First-principles data

Calculations on Rh_Zr in monoclinic zirconium(IV) oxide (charge +1, spin 1, about C1 symmetry, nucleus: Rh with 6 O at 1.82 to 2.14 Å, part of the defect and with the most spin) with HSE06 hybrid DFT (remark: transition-metal guests' couplings missed their lab check; the orbital term is left out, and may be large) yield a Fermi contact hyperfine coupling of ¹⁰³Rh of 38.2 MHz and an anisotropic ¹⁰³Rh hyperfine constant b (A∥ = a + 2b) of -10.7 MHz.